DFT results

When the reaction Mo(CO)6 → Mo(CO)5* + CO at a full inhibitor layer of benzenethiol (bound by PhSH + NH2* → C6H5S* + NH3; 3.4 per nm²), less one molecule per cell, on a-Si3N4 surface bearing 4.3 NH2 groups and 4.3 NH groups per nm² (1.16 nm² of surface per supercell) is calculated with r²SCAN+rVV10 (remark: not checked against measurements; an unconfirmed saddle; its edge-sharing tetrahedra may be unusually reactive; one patch of a glass that a learned potential made; the slab has a lower form), the transition-state energy (relative to the separated reactants) is 0.88 eV, the activation barrier (from the adsorbed state) is 1.37 eV and the shift of the transition-state energy by the inhibitor (inhibited less uninhibited surface, each at its best site) is 0.34 eV.

When an In atom (neighbours O at 2.06, 2.14, 2.15, 2.22 and 2.24 Å; nearest metal Zn at 2.90 Å; 3.84 Å from the defect) at interstitial H (charge 0; as H on metal; nearest metals Zn at 1.8 Å, Zn at 1.8 Å, Zn at 2.9 Å, Zn at 3.1 Å and In at 3.6 Å) in amorphous indium zinc oxide with an atomic In:Zn ratio of 1:1 is calculated with r²SCAN (remark: a learned potential made the glass; this form is never the stable one in HSE06), the net s spin on the atom (in its PAW sphere) is -0.003 electrons, the net p spin on the atom (in its PAW sphere) is -0.002 electrons and the net d spin on the atom (in its PAW sphere) is 0.002 electrons.

We ran HSE06 (partly with r²SCAN force constants) + T-matrix and Boltzmann transport on Co on Al's site in wurtzite AlN (P63mc) (neutral, 4 unpaired electrons, 1e20 defects/cm³, averaged over directions) (remark: the same calculation in r2SCAN missed its lab check; leaves out scattering by the defect's spin or reorientation) and found that its lattice thermal conductivity at 300 K (with only the defect's mass change) is 217 W/(m K) and its lattice thermal conductivity at 300 K (with only the defect's force-constant change) is 251 W/(m K).

When the band of the antisymmetric N-H stretch of NH2 bonded to Si (the higher in wavenumber of 2 such; one mode per cell) at the reacting site after the step N-H* + MoO2Cl2 → N-MoO2Cl* + HCl on dimerized Si(100)-(2×1) slab with one Si–NH2 and one Si–H bond per dimer (all Si–NH2 on the same side of the row) (computational cell 1.2 nm² in area) is calculated with GGA-PBEsol (remark: the product may have lower forms), the harmonic wavenumber is 3516 cm-1.

When HNMe2 adsorbed on hydroxylated monoclinic HfO2(-111), with 2.3 terminal OH and 2.3 bridging OH per nm² (intact molecule, surface coverage 0.76 nm^-2) is calculated with r²SCAN+rVV10, the deformation energy of the surface is 0.27 eV, the deformation energy of the adsorbate is 0.05 eV, the interaction energy of the deformed adsorbate and surface is -1.85 eV and the nonlocal dispersion term of the adsorption energy is -0.33 eV.

We ran HSE on a Cl-for-O substitution next to a missing O atom in zircon-type HfSiO4 (at the global minimum of its migration energy profile) (remark: a rival form or path lies close; not checked against measurements) and found that its lowest principal value of the elastic dipole (positive if it expands the crystal) (charge +3, Fermi level at the valence band top) is 4.8 eV, its middle principal value of the elastic dipole (positive if it expands the crystal) (charge +3, Fermi level at the valence band top) is 16.8 eV and its highest principal value of the elastic dipole (positive if it expands the crystal) (charge +3, Fermi level at the valence band top) is 22.9 eV.

When the gas-phase dissociative electron attachment e⁻ + MoCpBr → MoBr⁻ + Cp is calculated with ωB97M-V//ωB97X-D3(BJ) (remark: not checked against measurements), the thermochemical threshold energy at 0 K is 2.54 eV.

When wurtzite ZnO containing 33.3 at.% cadmium relative to total cations (cell and ions relaxed to zero stress, one Zn32Cd16O48 SQS cell, single ferroelectric domain) is calculated with HSE (remark: not checked against measurements), the piezoelectric constant e33 is 1.26 C/m², the piezoelectric constant e31 is -0.57 C/m², the piezoelectric constant e15 is -0.45 C/m² and the piezoelectric constant e31,f of a clamped film is -1.27 C/m².